formula; space group; system; measured; method; remark; result
HfSi5N8; #6; Bi_Si (site 5 of 5), 1-in-15 replacement; -; PBEsol; -; "net spin moment of the cell 0.998 μB; largest spin moment on one atom 0.186 μB"
In6P3SbAs2; #157; -; -; r²SCAN+rVV10; -; calculated band gap 0.31 eV
monoclinic YNbO4; -; -; -; revTPSS; doubtful: it includes the strain energy of another functional's geometry; energy of formation -3.19 eV per atom
zinc-blende InP(110) surface; -; thickness t = 12.5 Å; bulk InP (cubic (-43m), F-43m): band gap = 1.35 eV; r²SCAN; -; calculated band gap 1.50 eV